Calculated properties

harmonic transition-state theory on r2SCAN+rVV10//rev-vdW-DF2 gives the reaction Ru(hfac)2(CO)2* → Ru(hfac)2(CO)* + CO* on Ru(0001) precovered with 3.8 NH per nm² (1.59 nm² cell, hfac: hexafluoroacetylacetonate) (remark: the same calculation in rev-vdW-DF2 missed its lab check on clean surfaces' barriers; any barrier to entering the layer is left out; may be too fast, as any rise to the separated fragments isn't counted) a log10 of the reaction probability per collision from the gas (300 °C, if the layer doesn't block it) of 0.0. harmonic transition-state theory on r2SCAN+rVV10//rev-vdW-DF2 gives the reaction MoCp(CO)2(NO)* → MoCp(CO)2* + NO* on Mo(321) precovered with 1.8 (Cp) per nm² (slab area 1.67 × 10⁻¹⁴ cm² per cell) (remark: the same calculation in rev-vdW-DF2 missed its lab check on clean surfaces' barriers; the saddle has no imaginary mode on a rigid slab; may be too fast, as any rise to the separated fragments isn't counted) a log10 of the reaction probability per collision from the gas (300 °C, if the layer doesn't block it) of 0.0.